With r2SCAN, we obtain for Hf₄RhCu (Cmmm) an average volume per atom of 18.5 Å3/atom.